Calculated properties

Crystal & Space group & System & Method & Remark & Result \\
\hline
Ag7Cu2 & C2/m & (100) surface, 13.0 Å film & PBEsol & - & D(E) averaged from about 0.2 eV below to about 0.2 eV above E_F 0.292 states/eV per atom \\
Ga2La2Mg & - & (100) thin film, approximately 8 Å thick, indexed in the ordered unit cell, with Sn on the outermost Ga sites & vdW-DF-cx & - & D(E) averaged from about 0.2 eV below to about 0.2 eV above E_F 0.905 states/eV per atom \\
Ni5Pt & P4/mmm & - & r2SCAN & - & D(E) averaged from about 0.2 eV below to about 0.2 eV above E_F 1.286 states/eV per atom; spin polarization near the Fermi level -75.17 %; maximum spin magnetic moment on a single atom 0.812 μB \\
InAu4Sc2Mg & R-3m & - & PBEsol & - & D(E) averaged from about 0.2 eV below to about 0.2 eV above E_F 0.467 states/eV per atom; G_VRH 34.71 GPa; VRH Young's modulus 94.50 GPa; C11 177.6 GPa; C12 91.78 GPa; C13 74.62 GPa \\
Ru3Nb2Ti(10-10) slab & P-3m1 & film thickness 11.4 Å & HSEsol & - & D(E) averaged from about 0.2 eV below to about 0.2 eV above E_F 0.542 states/eV per atom \\
Sn2GaMgBa(100) slab & I-4m2 & film thickness 7.0 Å & r2SCAN & - & D(E) averaged from about 0.2 eV below to about 0.2 eV above E_F 0.404 states/eV per atom \\
Rh2Ir7 & P-31m & - & r²SCAN+SOC & - & D(E) averaged from about 0.2 eV below to about 0.2 eV above E_F 0.965 states/eV per atom \\
Pd7Cu5 & - & (100) film, about 7 Å thick ({10-10} on the underlying hexagonal axes), with Ni for the outermost Cu & MGGAC & - & D(E) averaged from about 0.2 eV below to about 0.2 eV above E_F 0.726 states/eV per atom; spin polarization near the Fermi level -25.79 %; maximum spin magnetic moment on a single atom 1.288 μB \\
ZnCuLa2Si2(11-20) slab & P-6m2 & film thickness 4.2 Å & r2SCAN & - & D(E) averaged from about 0.2 eV below to about 0.2 eV above E_F 0.798 states/eV per atom \\
AlCuNi2(100) slab & I-4m2 & film thickness 7.1 Å & LDA & - & D(E) averaged from about 0.2 eV below to about 0.2 eV above E_F 0.739 states/eV per atom \\
Pd2W(100) slab & Immm & film thickness 5.5 Å & PBEsol & - & D(E) averaged from about 0.2 eV below to about 0.2 eV above E_F 0.551 states/eV per atom \\
Mg7In2Ga2 & C2/m & (100) surface, 10.3 Å film & r2SCAN & doubtful & D(E) averaged from about 0.2 eV below to about 0.2 eV above E_F 0.407 states/eV per atom \\
Sn2ZnAg6 & Immm & - & HSE06 & - & D(E) averaged from about 0.2 eV below to about 0.2 eV above E_F 0.278 states/eV per atom \\
NiRhY3(010) slab & P21/m & film thickness 7.9 Å & HSE06 & - & D(E) averaged from about 0.2 eV below to about 0.2 eV above E_F 0.637 states/eV per atom \\
Mg2RhSi & P63/mmc & (10-10) surface, 3.6 Å film & LDA & doubtful & D(E) averaged from about 0.2 eV below to about 0.2 eV above E_F 0.357 states/eV per atom \\
In4AuRh(101) slab & P4/mmm & film thickness 14.8 Å & HSE06 & doubtful & D(E) averaged from about 0.2 eV below to about 0.2 eV above E_F 0.393 states/eV per atom \\
HfTiGe & P-62m & (10-10) surface, 6.1 Å film & BEEF-vdW & - & D(E) averaged from about 0.2 eV below to about 0.2 eV above E_F 1.559 states/eV per atom \\
TaZrHf2Si2 & Fmm2 & - & PBEsol & - & D(E) averaged from about 0.2 eV below to about 0.2 eV above E_F 0.412 states/eV per atom; G_VRH 113.1 GPa; VRH Young's modulus 275.4 GPa; Poisson's ratio (Voigt–Reuss–Hill average) 0.218; polycrystalline longitudinal sound velocity 5.398 km/s; S-wave velocity of the polycrystalline material 3.242 km/s \\
Pt2Hf(100) slab & I4/mmm & film thickness 8.6 Å & r2SCAN & - & D(E) averaged from about 0.2 eV below to about 0.2 eV above E_F 0.460 states/eV per atom \\
CuPt(001) slab & I41/amd & film thickness 9.5 Å & WC & - & D(E) averaged from about 0.2 eV below to about 0.2 eV above E_F 1.233 states/eV per atom \\
GaNb4C2P(11-20) slab & P-6m2 & film thickness 8.0 Å & HSE06 & - & D(E) averaged from about 0.2 eV below to about 0.2 eV above E_F 0.466 states/eV per atom \\
Be4B(100) slab & P4/nmm & film thickness 10.0 Å & r²SCAN+D3(BJ) & - & D(E) averaged from about 0.2 eV below to about 0.2 eV above E_F 0.107 states/eV per atom \\
PdCo3(0001) slab & P63/mmc & film thickness 8.2 Å & PBEsol+SOC & - & D(E) averaged from about 0.2 eV below to about 0.2 eV above E_F 0.893 states/eV per atom; maximum spin magnetic moment on a single atom 1.837 μB; maximum absolute local orbital moment 0.089 μB \\
SnIr2LaSb(100) slab & P4/nmm & film thickness 6.6 Å & rev-vdW-DF2 & - & D(E) averaged from about 0.2 eV below to about 0.2 eV above E_F 0.773 states/eV per atom \\